Calculated properties

[PBE0-D3(BJ)//ωB97X-D3(BJ)] electron-induced dipolar dissociation of gaseous CFClBr2 into F⁻ and CClBr2⁺ (remark: not checked against measurements): thermochemical threshold energy at 0 K = 8.97 eV
[CCSD(T)//ωB97X-D3(BJ)] electron-induced dipolar dissociation of gaseous CHF2 into H⁻ and CF2⁺ (remark: not checked against measurements): thermochemical threshold energy at 0 K = 13.35 eV
[ωB97M-V//ωB97X-D3(BJ)] gas-phase dissociative ionization e⁻ + Mo(CO)4(PMe3) → Mo(CO)4 + PMe3⁺ + 2 e⁻ (remark: not checked against measurements): thermochemical threshold energy at 0 K = 9.59 eV
[B2GP-PLYP-D3(BJ)//ωB97X-D3(BJ)] electron-induced dipolar dissociation of gaseous BH(NH2)2 into H⁻ and B(NH2)2⁺ (remark: not checked against measurements): thermochemical threshold energy at 0 K = 9.76 eV
[ωB97M-V//ωB97X-D3(BJ)] gas-phase dissociative ionization e⁻ + Ru(PhEt)(C4H6) → Ru(C4H6)⁺ + PhEt + 2 e⁻, PhEt: ethylbenzene, ligand: butadiene (remark: not checked against measurements): thermochemical threshold energy at 0 K = 9.38 eV
[ωB97M-V//ωB97X-D3(BJ)] the gas-phase dissociative electron attachment e⁻ + Mo(allyl)(CO) → Mo(CO)⁻ + allyl (remark: not checked against measurements; a ground state's spin is unsure; spin-contaminated): thermochemical threshold energy at 0 K = 2.06 eV
[ωB97M-V//ωB97X-D3(BJ)] dissociative electron attachment to gas-phase WCl5(AsH3) yielding Cl⁻ and WCl4(AsH3) (remark: not checked against measurements): thermochemical threshold energy at 0 K = -1.08 eV
[PBE0-D3(BJ)//ωB97X-D3(BJ)] gas-phase dissociative electron attachment e⁻ + TaCl4(OEt) → TaCl3(OEt)⁻ + Cl (remark: not checked against measurements): thermochemical threshold energy at 0 K = 2.52 eV
[CCSD(T)//ωB97X-D3(BJ)] gas-phase dissociative electron attachment e⁻ + BH(NHMe)2 → BH(NHMe) + NHMe⁻ (remark: not checked against measurements): thermochemical threshold energy at 0 K = 4.80 eV
[PBE0-D3(BJ)//ωB97X-D3(BJ)] dissociative electron attachment to gas-phase MoO2FCl yielding O⁻ and MoOFCl (remark: not checked against measurements): thermochemical threshold energy at 0 K = 4.61 eV
[B2GP-PLYP-D3(BJ)//ωB97X-D3(BJ)] gas-phase dissociative ionization e⁻ + GeMe2Cl → GeMe2 + Cl⁺ + 2 e⁻ (remark: not checked against measurements; a structure keeps a stray imaginary mode): thermochemical threshold energy at 0 K = 16.03 eV
[B2GP-PLYP-D3(BJ)//ωB97X-D3(BJ)] the gas-phase dissociative ionization e⁻ + SiMe(OMe)3 → SiMe(OMe)2 + OCH3⁺ (rearranged) + 2 e⁻ (remark: not checked against measurements): thermochemical threshold energy at 0 K = 12.41 eV
[ωB97M-V//ωB97X-D3(BJ)] the gas-phase dissociative ionization e⁻ + CF3CN → CF3C + N⁺ + 2 e⁻, parent molecule: trifluoroacetonitrile: thermochemical threshold energy at 0 K = 23.76 eV
[PBE0-D3(BJ)//ωB97X-D3(BJ)] dissociative electron attachment to gas-phase MoBr(CO)4 yielding Br⁻ and Mo(CO)4 (remark: not checked against measurements): thermochemical threshold energy at 0 K = -0.72 eV
[r2SCAN-D4//ωB97X-D3(BJ)] gas-phase ion-pair formation e⁻ + Mo(PhEt)(CO) → Mo(PhEt)⁻ + CO⁺ + e⁻, PhEt: ethylbenzene (remark: not checked against measurements): thermochemical threshold energy at 0 K = 15.68 eV
[ωB97M-V//ωB97X-D3(BJ)] reaction Ir(CO)3(NO)(g) + e⁻ → Ir(CO)3⁻(g) + NO⁺(g) + e⁻ (remark: not checked against measurements; far from the other functionals): thermochemical threshold energy at 0 K = 8.64 eV
[PBE0-D3(BJ)//ωB97X-D3(BJ)] gas-phase dissociative ionization e⁻ + InMe2(GeH3) → InMe2 + GeH3⁺ + 2 e⁻ (remark: not checked against measurements): thermochemical threshold energy at 0 K = 10.59 eV
[PBE0-D3(BJ)//ωB97X-D3(BJ)] GeCl⁺ + Cl + 2e⁻ channel in electron ionization of gaseous GeCl2 (remark: not checked against measurements): thermochemical threshold energy at 0 K = 11.49 eV
[r2SCAN-D4//ωB97X-D3(BJ)] gas-phase dissociative ionization e⁻ + Ti(vinyl)4 → Ti(vinyl)3⁺ + C2H3 + 2 e⁻ (remark: not checked against measurements): thermochemical threshold energy at 0 K = 8.58 eV
[B2GP-PLYP-D3(BJ)//ωB97X-D3(BJ)] gas-phase dissociative ionization e⁻ + Mn(EtCp)2 → Mn(EtCp) + EtCp⁺ + 2 e⁻ (remark: not checked against measurements; a ground state's spin is unsure): thermochemical threshold energy at 0 K = 10.69 eV
[r2SCAN-D4//ωB97X-D3(BJ)] gas-phase dissociative ionization e⁻ + GaMe2(SH) → GaMe2 + SH⁺ + 2 e⁻ (remark: not checked against measurements): thermochemical threshold energy at 0 K = 14.12 eV
[B2GP-PLYP-D3(BJ)//ωB97X-D3(BJ)] gas-phase dissociative electron attachment e⁻ + RuCp(SiH3)(CO) → Ru(SiH3)(CO)⁻ + Cp (remark: not checked against measurements; a ground state's spin is unsure): thermochemical threshold energy at 0 K = 2.91 eV
[B2GP-PLYP-D3(BJ)//ωB97X-D3(BJ)] the gas-phase dissociative ionization e⁻ + AlMe2(Me-amd) → AlMe(Me-amd) + CH3⁺ + 2 e⁻, Me-amd: N,N'-dimethylacetamidinato (remark: not checked against measurements): thermochemical threshold energy at 0 K = 13.36 eV
[ωB97M-V//ωB97X-D3(BJ)] electron-induced dipolar dissociation of gaseous TaF5(NH3) into F⁻ and TaF4(NH3)⁺ (remark: not checked against measurements): thermochemical threshold energy at 0 K = 9.43 eV
[ωB97M-V//ωB97X-D3(BJ)] gas-phase dissociative ionization e⁻ + PhNHMe → C6H6N⁺ (SMILES [NH]c1ccccc1) + CH3 + 2 e⁻, parent molecule: N-methylaniline: thermochemical threshold energy at 0 K = 11.07 eV
[r2SCAN-D4//ωB97X-D3(BJ)] gas-phase electron-impact dissociative ionization MnH(CO)3 + e⁻ → H⁺ + Mn(CO)3 + 2e⁻ (remark: not checked against measurements; a ground state's spin is unsure): thermochemical threshold energy at 0 K = 16.07 eV
[PBE0-D3(BJ)//ωB97X-D3(BJ)] gas-phase dissociative electron attachment e⁻ + SiMe3(NHMe) → SiMe3⁻ + NHMe (remark: not checked against measurements): thermochemical threshold energy at 0 K = 3.41 eV
[PBE0-D3(BJ)//ωB97X-D3(BJ)] electron-induced dipolar dissociation of gaseous GaHCl2 into H⁻ and GaCl2⁺ (remark: not checked against measurements): thermochemical threshold energy at 0 K = 10.73 eV
[B2GP-PLYP-D3(BJ)//ωB97X-D3(BJ)] the gas-phase dissociative electron attachment e⁻ + Sc(OH)3 → Sc(OH)2⁻ + OH (remark: not checked against measurements): thermochemical threshold energy at 0 K = 4.82 eV
[CCSD(T)//ωB97X-D3(BJ)] gas-phase electron-impact dissociative ionization CF3SO3H + e⁻ → F⁺ + CF2SO2OH + 2e⁻, parent molecule: trifluoromethanesulfonic acid (remark: not checked against measurements): thermochemical threshold energy at 0 K = 22.57 eV
[B2GP-PLYP-D3(BJ)//ωB97X-D3(BJ)] the gas-phase ion-pair formation e⁻ + MoO2(Me-amd)2 → MoO(Me-amd)2⁺ + O⁻ + e⁻, Me-amd: N,N'-dimethylacetamidinato (remark: not checked against measurements): thermochemical threshold energy at 0 K = 9.54 eV
[ωB97M-V//ωB97X-D3(BJ)] the gas-phase dissociative ionization e⁻ + SbH2(OiPr) → SbH2 + OiPr⁺ (rearranged) + 2 e⁻ (remark: not checked against measurements): thermochemical threshold energy at 0 K = 8.28 eV